Within GW (G₀W₀@r²SCAN), triclinic C4H4TlI3N2 (space group P-1) is found to have a computed Eg^dir of 4.006 eV.
orthorhombic PbTiSe3 (space group Amm2) was studied in CAM-B3LYP, where its computed Eg^dir equals 3.765 eV.